DFT results

formula & symmetry & system & method & remark & result \\
\hline
non-crystalline Ga-Zn oxide of metal composition Ga:Zn = 2:1 & - & Ga atom (bonded to 4 O; 3.80 Å from the defect) at an O vacancy (charge 0; the missing O was bonded to 2 Ga and 1 Zn; nearest metals Zn at 1.6 Å, Ga at 1.7 Å, Ga at 2.4 Å, Ga at 3.1 Å and Ga at 3.2 Å) & r2SCAN meta-GGA & such values missed their lab check; a learned potential made the glass & quadrupole coupling C_Q of ⁷¹Ga -7.3 MHz; field-gradient asymmetry η 0.84 \\
amorphous In-Zn oxide (In:Zn = 1:5) & - & Zn atom (bonded to 4 O; 3.20 Å from the defect) at an O vacancy (charge 0; the missing O was bonded to 4 Zn; nearest metals Zn at 1.7 Å, Zn at 1.7 Å, Zn at 1.8 Å, Zn at 2.4 Å and Zn at 3.2 Å) & r2SCAN meta-GGA & such values missed their lab check; a learned potential made the glass & quadrupole coupling C_Q of ⁶⁷Zn 16.7 MHz; field-gradient asymmetry η 0.67 \\
beta-Si3N4 & P63/m & Mg on Si's site next to Si on N's site, charge -2, spin 1/2, on the N site with 3 Si at a mean 1.74 Å, about Cs symmetry, nucleus: Si with 2 Si at 2.21 Å and 1 Mg at 2.46 Å, part of the defect and with the most spin & DD-PBE0 on HSE06 geometries & the isotropic part lacks core polarization & isotropic ²⁹Si hyperfine coupling a -50.0 MHz; axial ²⁹Si hyperfine coupling b (A∥ = a + 2b) -72.1 MHz \\
Y_i in amorphous ZrO$_2$ & - & charge state +3, E$_F$ at midgap, averaged over the lowest-energy site of each cell & r2SCAN meta-GGA & not checked against measurements; a learned potential made the glass & solution energy (against bulk Y) -6.38 eV; solution energy (against a free Y atom) -10.49 eV \\
α-cristobalite SiO$_2$(101) slab bearing 4.9 single silanols (≡Si-OH) per square nanometer of surface & - & band of the O-H stretch of OH bonded to Si (one mode per cell) at the reacting site after the step O-H* + RuCpEt(CO)2 → O-Ru(C5H5)(CO)2* + C2H6, cell covering 1.6 square nanometres & rev-vdW-DF2 & not checked against measurements; the product may have lower forms & infrared intensity (per cell, field normal to the surface) 5.1 km/mol \\
an extra La atom in amorphous CaMgSi2O6 & - & charge +3, Fermi level at mid-gap, mean over cells' lowest sites & r2SCAN meta-GGA & not checked against measurements; a learned potential made the glass & solution energy (against bulk La) -4.23 eV; solution energy (against a free La atom) -8.16 eV \\
hydroxylated monoclinic HfO2(-111), with 2.3 terminal OH and 2.3 bridging OH per nm² & - & band of the antisymmetric Hf-O stretch of O bonded to four Hf (mixed with the symmetric Hf-O stretch of OH bonded to two Hf; Hf-O stretch of O bonded to C and Hf; one mode per cell) at the reacting site after the step O-H* + Hf(OMe)4 → O-Hf(OMe)3* + MeOH, 1.3 nm² cell & r2SCAN+rVV10 & the product may have lower forms & mean length of the stretching bonds 2.141 Å; Cartesian force constant between the bond's two atoms (along the bond) 4.8 eV/Å² \\
anatase TiO$_2$ & - & Co substitutional on Ti (Co$_{\mathrm{Ti}}$), total magnetization (μB): 3 for q = +2, 2 for q = +1, metastable minimum for q = +2 & r2SCAN meta-GGA & the same atoms are lower as another defect; the host also self-traps holes; such energies were too low in their lab check & vertical photoionization energy (hole release from charge +2) 0.79 eV \\
hydroxylated wurtzite ZnO(10-10), with 3.0 terminal OH, 3.0 bridging OH and 3.0 H2O per nm² & - & etch step *Zn + *OH + HF(g) + H2O(g) → *Zn-F + H2O(g) + H2O(g) (HF turning OH into H2O, with H2O as the proton's relay), computational cell spanning 1.34 nm² in the surface plane & r2SCAN+rVV10 & not checked against measurements & co-adsorption energy of both molecules before reaction (negative if bound) -1.43 eV; reaction energy (from the separated reactants to the separated products) -0.34 eV; reaction energy (from the separated reactants to the adsorbed products, before desorption) -1.50 eV; desorption energy of both gaseous products 1.16 eV \\
LiNbO3-type LiTaO$_3$ & - & Nb substitutional on Ta (Nb$_{\mathrm{Ta}}$) & HSE06 hybrid DFT & - & distance from the Nb atom to its nearest neighbour, O (charge -2) 2.03 Å; displacement of the Nb atom from the lattice site (charge -2) 0.08 Å \\
vitreous Na$_2$Si$_2$O$_5$ & - & one H2O molecule, lowest-energy interstitial site of one cell, centre 1.88 Å from the nearest pristine host atom, shortest contact with the host H···O 1.55 Å & rev-vdW-DF2 on r2SCAN+rVV10 geometries & not checked against measurements; a learned potential made the glass; bonds of the glass change; for the intact gas, which may also react with the glass & solution energy (from the free gas, negative if bound) -1.03 eV \\
F-43m GaAs host with lead incorporated at 3.12% of the gallium lattice positions (6.9×10²⁰ cm⁻³) & - & regularly spaced neutral dopants, constrained to the pristine r2SCAN cell, no SO coupling & TASK on r2SCAN geometries & not checked against measurements & energy of the conduction valley at L relative to the band edge (undoped host) 0.337 eV \\
N$_2$H$_4$(a) → NH$_2$NH(a) + H(a) on Ru(10$\bar{1}$5) precovered with 2.2 trimethylenemethane/nm² & - & 1.35 nm² cell, tmm: trimethylenemethane & harmonic transition-state theory on r2SCAN+rVV10//rev-vdW-DF2 & the same calculation in rev-vdW-DF2 missed its lab check on clean surfaces' barriers; the layer rearranges into a lower form than its reference; the layer has a lower arrangement that the search missed; counts from the reactant's rearranged layer; the search may have missed a lower arrangement of the layer & log10 of the forward rate constant in s⁻¹ (200 °C) 8.5; log10 of the forward rate constant in s⁻¹ (300 °C) 9.4; log10 of the forward rate constant in s⁻¹ (400 °C) 10.0; log10 of the backward rate constant in s⁻¹ (300 °C, per site at unit coverages) 3.3 \\
oxygen interstitial near the heterointerface of an amorphous La$_2$O$_3$ film on amorphous SiO$_2$ & - & 5.3 Å into the amorphous La$_2$O$_3$ layer from interface #1, charge-+2 geometry bonded to 3 La + 1 O, charge--2 geometry bonded to 4 La, E$_F$ at a-La$_2$O$_3$ VBM, against the O$_2$ molecule & r2SCAN meta-GGA & one site in one model; includes a wider rearrangement of the stack; the defect moves or rebonds away from this site; not checked against measurements & formation energy (charge -2) 1.24 eV \\
initially clean RuAl(110) after adsorption of 16.0 Cl atoms per nm² & - & removal of one surface atom as Ru(g), simulation cell with a 1.00 nm² cross-section parallel to the surface & r2SCAN+rVV10 & not checked against measurements; a rebuilt layer, which a real surface needn't reach; an upper bound; r2SCAN+rVV10's magnetism here may be an artefact & removal energy (at the easiest site found, with any ligands taken from the surface) 7.27 eV \\
the reaction SiH3N(CH3)2* → N(CH3)2* + SiH3* on Si-terminated CoSi2(111) precovered with 1.8 PF3 per nm² & - & 1.12 nm² cell & optB88-vdW//rev-vdW-DF2 & the same calculation in rev-vdW-DF2 missed its lab check on clean surfaces' barriers; a lower path may have been missed & activation barrier from the adsorbed reactant 0.45 eV \\